Simulation summary

Rb4KF5 (I4/m), (100) surface, 8.8 Å film by rev-vdW-DF2 -> E<sub>vac</sub> − E<sub>VBM</sub> 5.6 eV
BeZnGe<sub>2</sub>As<sub>4</sub> (I-4, no. 82), indium substituting for germanium (site 1 of 2), 25% In doping by rMGGAC -> calculated maximum gap around the Fermi energy 1.146 eV, calculated HOMO-LUMO gap 0.000 eV
Hf5ZrSe8 (P1) by r²SCAN -> V/N 22 Å^3/atom
Mn<sub>2</sub>FeSn<sub>3</sub> (Cmmm, no. 65) by LDA -> electronic DOS in a window of about ±0.4 eV centered on the Fermi energy 0.712 states/eV per atom, spin polarization P close to the Fermi level -22.65 %, maximum local spin moment 2.343 μ_B
SnHf<sub>2</sub>MoS<sub>8</sub> (C2/m, no. 12), neutral tin antisite on the hafnium site, 24-atom supercell, elemental reference states by vdW-DF-cx (remark: doubtful: it includes the strain energy of another functional's geometry) -> energy of formation 3.6 eV
Fe<sub>10</sub>Si(100) surface (C2/m, no. 12), film thickness 5.0 Å by PBEsol -> electronic DOS in a window of about ±0.2 eV centered on the Fermi energy 1.141 states/eV per atom, spin polarization P close to the Fermi level -51.74 %, maximum local spin moment 2.857 μ_B
nickel carbodiimide (NiCN<sub>2</sub>) (Cmcm, no. 63), phosphorus substituting for nitrogen, 1 of 16 replaced by PBEsol+DMFT -> largest screened d-shell local moment in the paramagnetic phase 1.719 μ_B, largest instantaneous d-electron local moment 1.806 μ_B
Ti<sub>6</sub>Si<sub>2</sub>CN<sub>2</sub> (C2, no. 5) by PET-MAD-S 1.6 (machine-learned potential) -> bulk modulus B 157 GPa